* Zr2Sn (I4/mmm): r2SCAN N(E) within ~0.2 eV of E$_F$ 0.531 states/eV per atom, mean carrier speed at the Fermi energy 2.975 10⁵ m/s